Computed values

* pyrite-type PdSe2, -0.5% biaxial strain parallel to (111): DFT (PBEsol) density of states within about 0.4 eV of the Fermi level 0.560 states/eV per atom